[LDA] Ti₃Zr₂Ge₄ (010) surface [P2₁/c, monoclinic], 3.4 Å film (remark: doubtful: it includes the strain energy of another functional's geometry): surface formation energy = 2.35 J/m^2
[PBEsol+SOC] WUC₂ (001) surface [Pnma, orthorhombic], 5.5 Å film (remark: doubtful: it includes the strain energy of another functional's geometry): surface formation energy = 3.41 J/m^2
[optB88-vdW] LaNiRuGe2 [I-4m2], (100) surface, 6.1 Å film (remark: doubtful: it includes the strain energy of another functional's geometry): surface formation energy = 1.61 J/m^2
[GGA-PBEsol] SnAgYTe₃ (010) surface [P2₁/m, monoclinic], 8.5 Å film: surface formation energy = 0.44 J/m^2
[GGA-PBEsol] BiRaO₂I (100) surface [Cmcm, orthorhombic], 12.3 Å film: surface formation energy = 0.80 J/m^2
[PET-OMAD-S (machine-learned potential)] Ga₂Mg (0001) surface [P6₃/mmc, hexagonal], 13.6 Å film: surface formation energy = 1.33 J/m^2
[HSE] CuNiZrSi₂ (100) surface [I-4m2, tetragonal], 5.6 Å film (remark: doubtful: it includes the strain energy of another functional's geometry): surface formation energy = 2.34 J/m^2
[LDA] Sr4CaO5 [I4/m], (001) surface, 7.6 Å film (remark: doubtful: it includes the strain energy of another functional's geometry): surface formation energy = 0.72 J/m^2
[rVV10] CuUPO (100) surface [P4/nmm, tetragonal], 7.4 Å film: surface formation energy = 1.46 J/m^2
[r²SCAN] TaRb₃Se₂Po₂ (110) surface [Fmm2, orthorhombic], 21.2 Å film: surface formation energy = 0.18 J/m^2
[r²SCAN] Sc2Ni2In [P4/mbm], (100) surface, 7.1 Å film: surface formation energy = 1.57 J/m^2
[WC] Ag₅Ti₂ (110) surface [I4/mmm, tetragonal], 10.2 Å film (remark: doubtful: it includes the strain energy of another functional's geometry): surface formation energy = 1.62 J/m^2
[LDA] Cu₂CaBaSi₂ (11-20) surface [P-3m1, trigonal], 8.2 Å film (remark: doubtful: it includes the strain energy of another functional's geometry): surface formation energy = 1.10 J/m^2
[r²SCAN] AlGaAsSb (11-20) surface [R3m, rhombohedral], 6.3 Å film: surface formation energy = 0.66 J/m^2
[HSE] Au₈Pd₃ (100) surface [C2/m, monoclinic], 8.6 Å film (remark: doubtful: it includes the strain energy of another functional's geometry): surface formation energy = 1.22 J/m^2
[r²SCAN] TaPd2 [Immm], (100) surface, 4.3 Å film: surface formation energy = 2.36 J/m^2
[LDA] Ti₂CAs (11-20) surface [R-3m, rhombohedral], 6.3 Å film (remark: doubtful: it includes the strain energy of another functional's geometry): surface formation energy = 2.30 J/m^2
[LDA] CuPdSr₃ (010) surface [P2₁/m, monoclinic], 8.3 Å film (remark: doubtful: it includes the strain energy of another functional's geometry): surface formation energy = 0.89 J/m^2
[r²SCAN] CoZrHfSi₂ (100) surface [I-4m2, tetragonal], 5.7 Å film (remark: doubtful: it includes the strain energy of another functional's geometry): surface formation energy = 1.75 J/m^2
[GGA-PBEsol] CoCu5Sn6 [R-3], (11-20) surface, 10.6 Å film: surface formation energy = 1.09 J/m^2
[HSE] NbScB₃ (001) surface [Cmcm, orthorhombic], 7.8 Å film (remark: doubtful: it includes the strain energy of another functional's geometry): surface formation energy = 3.50 J/m^2
[HSE] NiTaSi (10-11) surface [R-3m, rhombohedral], 6.6 Å film (remark: doubtful: it includes the strain energy of another functional's geometry): surface formation energy = 2.35 J/m^2
[r2SCAN+SOC] TiNb5 [Cmmm], (100) surface, 9.2 Å film (remark: doubtful: it includes the strain energy of another functional's geometry): surface formation energy = 2.15 J/m^2
[HSE] WMoGe2Si2 [P4/mmm], (110) surface, 4.6 Å film (remark: doubtful: it includes the strain energy of another functional's geometry): surface formation energy = 2.26 J/m^2
[HSE] K2CdSnS4 [I-4], (100) surface, 7.2 Å film: surface formation energy = 0.22 J/m^2
[PET-OMat-S (machine-learned potential)] CoIr₆Ru₅ (001) surface [Immm, orthorhombic], 11.3 Å film: surface formation energy = 3.07 J/m^2
[HSE] SrRbCl₃ (001) surface [Pnma, orthorhombic], 7.6 Å film: surface formation energy = 0.23 J/m^2
[SevenNet-0 (machine-learned potential)] CrSrBaO₄ (010) surface [P2₁/m, monoclinic], 11.5 Å film: surface formation energy = 0.39 J/m^2
[optB88-vdW] Co₄Ir₅ (100) surface [I4/mmm, tetragonal], 7.8 Å film (remark: not the ground state; doubtful: it includes the strain energy of another functional's geometry): surface formation energy = 3.21 J/m^2
[r²SCAN] Pd₂ZrLaSb₂ (11-20) surface [P-3m1, trigonal], 9.1 Å film: surface formation energy = 1.11 J/m^2
[BEEF-vdW] TaNa₂RbSe₄ (100) surface [I-42m, tetragonal], 7.5 Å film (remark: doubtful: it includes the strain energy of another functional's geometry): surface formation energy = 0.22 J/m^2
[SevenNet-0 (machine-learned potential)] KLaS₂ (potassium lanthanum sulfide) [R-3m, rhombohedral], (11-20) slab, 12.7 Å film: surface formation energy = 0.62 J/m^2